- O-site F dopant in a-InGaZnO4 (3 K/ps quench), O site coordinated by one Zn (1.96 Å), one Ga (2.02 Å) and two In (2.19, 2.26 Å) in the pristine host: DD-PBE0 (remark: a learned potential made the glass; not checked against measurements; one site in one model) transition level (+1/-1) below Ec -0.21 eV